Relaxed structures from a DFT study of these cases:
- a 2-atom Ta cluster on bare β-Si3N4(0001)
- a single Ta adatom on bare β-Si3N4(0001)
- a 3-atom Ta cluster on bare β-Si3N4(0001)
- a 4-atom Ta cluster on bare β-Si3N4(0001)
- a 5-atom Ta cluster on bare β-Si3N4(0001)
- a 6-atom Ta cluster on bare β-Si3N4(0001)

They can include metastable forms and reference structures, such as a clean host or a free molecule. Learned potentials proposed many of the starting structures, and made any amorphous part.

A slab (H18N60Si45Ta6, net moment 2 μB), relaxed in rev-vdW-DF2 with the first 60 atoms held:
129
Lattice="13.1581 0 0 -6.5791 11.3953 0 0 0 25.8" pbc="T T F"
H 10.907 0.976 2
H 6.859 1.36 2
H 1.971 1.461 2
H 4.328 4.775 2
H 0.28 5.159 2
H 8.55 5.26 2
H -2.251 8.573 2
H 6.859 8.957 2
H 1.971 9.058 2
H 4.547 1.866 2.36
H -0.658 2.726 2.36
H 9.269 3.005 2.36
H -2.032 5.664 2.36
H 5.922 6.525 2.36
H 2.69 6.803 2.36
H 4.547 9.463 2.36
H -0.657 10.323 2.36
H -3.889 10.601 2.36
N 8.772 0 3.197
Si 10.487 0.212 3.197
Si 7.731 1.379 3.197
Si 1.52 2.207 3.197
N -0.204 2.392 3.197
N 4.609 2.426 3.197
N 8.752 2.779 3.197
N 2.193 3.798 3.197
Si 3.908 4.011 3.197
Si 1.152 5.177 3.197
Si 8.099 6.006 3.197
N -1.97 6.225 3.197
N 6.376 6.19 3.197
N 2.173 6.577 3.197
N -4.386 7.597 3.197
Si -2.672 7.809 3.197
Si 7.731 8.975 3.197
Si 1.52 9.804 3.197
N -0.204 9.989 3.197
N 4.609 10.023 3.197
N -4.406 10.375 3.197
N 4.386 0 4.649
N 10.985 1.02 4.649
N 1.97 1.372 4.649
N 6.782 1.406 4.649
Si 5.059 1.591 4.649
Si -1.152 2.42 4.649
Si 9.251 3.586 4.649
N -2.193 3.798 4.649
N 4.406 4.818 4.649
N 0.203 5.205 4.649
N 8.549 5.171 4.649
Si -1.52 5.39 4.649
Si 5.427 6.218 4.649
Si 2.672 7.384 4.649
N 4.386 7.597 4.649
N -2.173 8.617 4.649
N 1.97 8.969 4.649
N 6.782 9.003 4.649
Si 5.059 9.188 4.649
Si -1.152 10.017 4.649
Si -3.908 11.183 4.649
Si 10.475 0.209 6.098
Si 7.724 1.38 6.141
Si 1.497 2.206 6.085
N -0.228 2.335 6.126
N 4.57 2.413 6.073
N 8.744 2.792 6.11
Si 3.89 4.007 6.083
Si 8.101 5.993 6.133
N -1.933 6.2 6.134
N 6.383 6.223 6.09
N 2.196 6.565 6.068
Si -2.609 7.793 6.114
Si 7.747 8.969 6.088
Si 1.48 9.78 6.141
N -0.247 9.983 6.126
N 4.654 10.04 6.113
N -4.432 10.402 6.12
N 2.171 3.809 6.187
Si 1.123 5.205 6.163
N -4.34 7.586 6.192
N 2.171 11.379 6.17
Si 4.969 1.535 7.516
N 4.527 4.788 7.505
Si 2.696 7.419 7.489
N 10.844 1.055 7.585
N 2.066 1.439 7.553
N 6.733 1.489 7.597
Si 9.334 3.559 7.587
N -2.146 3.779 7.6
N 8.426 5.094 7.616
Si 5.434 6.303 7.557
N 4.402 7.655 7.597
N -2.16 8.613 7.629
N 1.926 8.938 7.576
N 6.803 8.88 7.559
Si 5.087 9.255 7.646
N -2.235 11.36 7.631
Si -1.149 2.363 7.662
N 0.228 5.221 7.666
Si -1.493 5.38 7.674
Si -1.117 10.037 7.668
Si -3.958 11.175 7.652
Ta 6.617 3.704 8.422
Si 1.378 2.371 8.805
N 2.355 6.374 8.773
Si -2.79 7.576 8.85
Si 7.927 9.033 8.83
Si 3.745 11.377 8.844
N 4.728 2.562 8.862
N 8.633 2.854 8.963
N 6.343 5.957 8.977
N -0.049 10.316 8.977
N -0.212 2.362 9.069
Si 3.963 4.123 9.059
N -2.12 6.124 9.066
N 4.673 10.05 9.059
N -4.437 10.418 9.079
Si 7.135 0.637 9.291
N 2.246 3.753 9.35
Si 1.091 5.274 9.266
Si 8.075 5.856 9.323
N 8.71 7.592 9.337
Si 1.553 9.504 9.272
N 2.171 11.282 9.406
Ta 2.995 6.883 10.512
Ta 8.005 3.552 10.611
Ta 5.571 2.626 10.77
Ta 5.342 5.314 10.793
Ta 2.789 4.529 11.378
